Computed values

formula & space group & case & theory & remark & work function [eV] \\
\hline
NaZrS2 & R-3m & (11-20) surface, 7.2 Å film & optB88-vdW & - & 3.71 \\
tetragonal SnAg$_{5}$Mg$_{4}$ & P4/mmm & (110) slab, d$_{slab}$ = 7.2 Å & r²SCAN+D3(BJ)-ATM & - & 4.06 \\
EuAgSeF & P4/nmm & (100) surface, 10.2 Å film & DFT-r2SCAN & doubtful & 3.07 \\
trigonal TaHfSi$_{2}$C$_{4}$ & P3m1 & (11$\bar{2}$0) slab, d$_{slab}$ = 4.9 Å & rMS-RPBEl & - & 3.58 \\
tetragonal Fe$_{5}$TaTi$_{4}$ & P4/mmm & (110) slab, d$_{slab}$ = 4.2 Å & DFT-PBEsol & - & 4.25 \\
monoclinic Nb$_{10}$Ti & C2/m & (001) slab, d$_{slab}$ = 12.3 Å & DFT-PBEsol & - & 3.83 \\
tetragonal Nb$_{8}$Ta & I4/mmm & (100) slab, d$_{slab}$ = 4.9 Å & DFT-r2SCAN & - & 3.58 \\
rhombohedral Al$_{4}$Co$_{3}$ & R$\bar{3}$m & (0001) slab, d$_{slab}$ = 12.8 Å & DFT (LDA) & - & 4.46 \\